First-principles data

Within PBEsol at r2SCAN's lattice, Mg at a substitutional site in c-Si (charge -1, C3v but nearly Td symmetry, atom: the defect's Mg, with 4 Si as neighbours) is found to have a highest single-atom vibrational wavenumber in a 64-site cell with one k-point and all other atoms frozen of 293 1/cm.

The complex formed by N incorporated on the C sublattice and S incorporated on the C sublattice in 4H-SiC in No. 186 (4H polytype, charge +1, Cs symmetry, atom: the defect's N, with 4 Si as neighbours) was studied in r²SCAN, where its ωE (stiffest axis, all other atoms clamped) equals 684 1/cm, its single-atom vibrational frequency along the axis of intermediate stiffness with all other atoms frozen equals 615 1/cm and its Einstein-oscillator wavenumber ν̃_E for one atom vibrating along its axis of smallest force constant in an otherwise rigid lattice equals 429 1/cm.

The complex formed by Mg at a substitutional site and N at a substitutional site in cubic C in No. 227 (charge +1, C3v symmetry, atom: the defect's N, with 3 C and 1 Mg as neighbours) was studied in HSE06 at r2SCAN's lattice, where its ωE (stiffest axis, all other atoms clamped) equals 972 1/cm.

The complex formed by C incorporated on the Al sublattice and Ga incorporated on the Al sublattice in α-Al2O3 in No. 167 (charge +1, C1 symmetry, atom: the defect's C, with 3 O as neighbours) was studied in r²SCAN, where its ωE (stiffest axis, all other atoms clamped) equals 1240 1/cm, its single-atom vibrational frequency along the axis of intermediate stiffness with all other atoms frozen equals 1228 1/cm and its Einstein-oscillator wavenumber ν̃_E for one atom vibrating along its axis of smallest force constant in an otherwise rigid lattice equals 719 1/cm.

Within r²SCAN, the complex formed by B incorporated on the Si sublattice and interstitial F in alpha-quartz SiO2 (charge -1, C1 symmetry, atom: the defect's B, with 3 O as neighbours) is found to have an ωE (stiffest axis, all other atoms clamped) of 1136 1/cm, a single-atom vibrational frequency along the axis of intermediate stiffness with all other atoms frozen of 1124 1/cm and an Einstein-oscillator wavenumber ν̃_E for one atom vibrating along its axis of smallest force constant in an otherwise rigid lattice of 556 1/cm.

Interstitial H next to interstitial O in bixbyite In2O3 in Ia-3 (charge -1, C3 symmetry, atom: the defect's O, with 1 H, 3 In and 3 O as neighbours) was studied in r²SCAN, where its ωE (stiffest axis, all other atoms clamped) equals 915 1/cm, its single-atom vibrational frequency along the axis of intermediate stiffness with all other atoms frozen equals 543 1/cm and its Einstein-oscillator wavenumber ν̃_E for one atom vibrating along its axis of smallest force constant in an otherwise rigid lattice equals 542 1/cm.

The complex formed by N incorporated on the O sublattice and a La monovacancy in rhombohedral AlLaO3 in No. 167 (charge +2, C1 symmetry, atom: the defect's N, with 2 O and 1 La as neighbours) was studied in r²SCAN (remark: the structure may be metastable in r2SCAN; further local modes may be missing), where its ωE (stiffest axis, all other atoms clamped) equals 960 1/cm, its single-atom vibrational frequency along the axis of intermediate stiffness with all other atoms frozen equals 873 1/cm and its Einstein-oscillator wavenumber ν̃_E for one atom vibrating along its axis of smallest force constant in an otherwise rigid lattice equals 383 1/cm.

Interstitial C in β-Si3N4 in P63/m (charge 0, Cs symmetry, atom: the defect's C, with 1 N and 3 Si as neighbours) was studied in HSE06 at r2SCAN's lattice, where its ωE (stiffest axis, all other atoms clamped) equals 865 1/cm.

The complex formed by N incorporated on the As sublattice and interstitial H in zinc-blende GaAs in No. 216 (charge +1, C3v symmetry, atom: the defect's N, with 1 H and 3 Ga as neighbours) was studied in r²SCAN, where its ωE (stiffest axis, all other atoms clamped) equals 919 1/cm, its single-atom vibrational frequency along the axis of intermediate stiffness with all other atoms frozen equals 465 1/cm and its Einstein-oscillator wavenumber ν̃_E for one atom vibrating along its axis of smallest force constant in an otherwise rigid lattice equals 465 1/cm.

Within r²SCAN, the complex formed by an O interstitial and an O interstitial in monoclinic Ga2O3 (charge -2, Ci symmetry, atom: one of the defect's two O, with 1 O and 2 Ga as neighbours) is found to have an ωE (stiffest axis, all other atoms clamped) of 809 1/cm, a single-atom vibrational frequency along the axis of intermediate stiffness with all other atoms frozen of 618 1/cm and an Einstein-oscillator wavenumber ν̃_E for one atom vibrating along its axis of smallest force constant in an otherwise rigid lattice of 275 1/cm.

Within r²SCAN, the complex formed by P incorporated on the Se sublattice and a Se monovacancy in 2H-WSe2 (2H polytype, at the measured lattice, charge 0, C3v symmetry, atom: the defect's P, with 3 W as neighbours) is found to have an ωE (stiffest axis, all other atoms clamped) of 369 1/cm, a single-atom vibrational frequency along the axis of intermediate stiffness with all other atoms frozen of 366 1/cm and an Einstein-oscillator wavenumber ν̃_E for one atom vibrating along its axis of smallest force constant in an otherwise rigid lattice of 365 1/cm.

Within r²SCAN, the complex formed by Si incorporated on the Hf sublattice and an O interstitial in monoclinic HfO2 in No. 14 (charge 0, at a 4-fold site of O, C1 symmetry, atom: the defect's Si, with 5 O as neighbours) is found to have an ωE (stiffest axis, all other atoms clamped) of 570 1/cm, a single-atom vibrational frequency along the axis of intermediate stiffness with all other atoms frozen of 530 1/cm and an Einstein-oscillator wavenumber ν̃_E for one atom vibrating along its axis of smallest force constant in an otherwise rigid lattice of 478 1/cm.